Calculated properties

Within transition-state theory on HSE06-D3(BJ)//r2SCAN+rVV10, the reaction O-H* + Ru(cymene)(chd) → O-Ru(chd)(cymene·H)* (Ru(cymene)(chd) = (1,3-cyclohexadiene)(p-cymene)ruthenium) at a full inhibitor layer of acetic acid (bound by AcOH + OH* → C2H3O2* + H2O; 3.4 per nm²) on amorphous SiO2 with 4.1 OH per nm² (1.45 nm² cell, gas at 10 Pa) (remark: not checked against measurements; an unconfirmed saddle; one patch of a glass that a learned potential made; the product can fall back, so it assumes a further step that takes 1 s; the slab has a lower form; with estimated vibrations) is found to have a log10 of the site-normalized net reaction rate in s⁻¹ at 150 °C, with competing channels neglected of -34.8, a log10 of the site-normalized net reaction rate in s⁻¹ at 250 °C, with competing channels neglected of -31.3 and a log10 of the site-normalized net reaction rate in s⁻¹ at 350 °C, with competing channels neglected of -28.8.
The reaction N-H* + Ru(cymene)(chd) → N-Ru(chd)(cymene·H)* (Ru(cymene)(chd) = (1,3-cyclohexadiene)(p-cymene)ruthenium) on amorphous Si3N4 with 4.3 NH2 and 4.3 NH per nm² (1.16 nm² cell, gas at 10 Pa) was studied in transition-state theory on ωB97M-V//r2SCAN+rVV10 (remark: r2SCAN+rVV10 missed its lab check on sticking probabilities; a lower path may exist; crowded by its periodic images; its edge-sharing tetrahedra may be unusually reactive; one patch of a glass that a learned potential made; the product can fall back, so it assumes a further step that takes 1 s; the saddle may be that of another motion; the slab has a lower form; with estimated vibrations), where its log10 of the site-normalized net reaction rate in s⁻¹ at 150 °C, with competing channels neglected equals -22.3, its log10 of the site-normalized net reaction rate in s⁻¹ at 250 °C, with competing channels neglected equals -20.9, its log10 of the site-normalized net reaction rate in s⁻¹ at 350 °C, with competing channels neglected equals -19.9 and its log10 of the site-normalized net reaction rate in s⁻¹ at 450 °C, with competing channels neglected equals -19.2.